Simulation summary

Calculations on Mg$_2$CoGaGe$_2$ (space group P-4m2, no. 115) with r²SCAN yield a formation energy per atom of -0.10 eV atom⁻¹.

Calculations on Cu$_4$Hf$_3$O$_8$ (space group R-3m, no. 166) with r2SCAN+U yield a magnetic moment per atom of 0.00 Bohr magnetons per atom.

Calculations on B2 IrAl (space group Pm-3m) (spin-orbit: if heavy) with the bands' velocities (r2SCAN, with PBEsol's spin-orbit correction) yield a plasma energy ħω_p calculated with r2SCAN, including any SOC shift of 3.97 eV.

Calculations on ordered SnAs$_{1.5}$P$_{0.5}$ (space group Imm2, no. 44) (temperature: 900, bands: hse06, carriers: holes, doping: 19) with perturbation theory (r2SCAN) yield an ε$_∞$ (AMSET input) of 14.8.